Calculated properties

At the optB88-vdW level, ordered InP0.6As0.4 (I-4m2, No. 119) (remark: doubtful: it includes the strain energy of another functional's geometry) shows an E_f of -0.2 eV atom⁻¹.